Compound & System & Theory & Remark & Ir 4f7/2 BE (vs. EF, one-point calibration to experiment) [eV] & Ir 4f7/2 chemical shift referenced to the substrate's own Ir 4f7/2 line [eV] \\
\hline
0.25 ML O(fcc)/Ir(111)-(2×2) & surface Ir atom (bonded to 9 Ir, and to C and Co of the adsorbate; 1.1 Å below the adsorbate-free surface's top heavy atom) beside reacted Co(CO)3(NO) (split into C2CoNO3 (on Ir) and CO (on Ir and O)), adsorbed at a surface density of 0.98 × 10¹⁴ per cm² & RPBE ΔSCF on r2SCAN+rVV10 geometries & its lab check passed, but had no case like this; other products may be lower & 60.64 & -0.17 \\